Calculated properties

HfZr2N (space group Immm), neutral O interstitial, relative to the pure elements, supercell of 36 atoms by HSE06 (remark: doubtful: it includes the strain energy of another functional's geometry) => E_form -5.1 eV
MnVSe3 (space group Pm), neutral Se vacancy (next to 3 Mn and 1 V), relative to the pure elements, supercell of 30 atoms by PET-OMat-S (machine-learned potential) (remark: doubtful: it includes the strain energy of another functional's geometry) => E_form 1.9 eV
InAl2P3 (space group P3m1), neutral Al vacancy (site 1 of 4), relative to the pure elements, supercell of 48 atoms by PBEsol => E_form 4.6 eV
InAl4P2As3 (space group I-4m2), neutral Al on the As site (next to 4 Al), relative to the pure elements, supercell of 30 atoms by r2SCAN => E_form 4.3 eV